DFT results

compound  space group  system  theory  remark  result
diamond cubic Si  Fd-3m, cubic  La_{i} diffusion, path: the lowest for long-range travel, charge +3  HSE06  a change of spin could lower the barrier  diffusion energy barrier 1.00 eV
Ti2AlN  P6_3/mmc, hexagonal  Ru_{i} diffusion  optB86b-vdW on r²SCAN geometries  not checked against measurements  barrier to migration parallel to the (001) plane 0.40 eV; upper-bound activation energy for migration in three dimensions 7.03 eV; E_sol of Ru at the highest saddle point (μ_Ru = E_bulk) 2.01 eV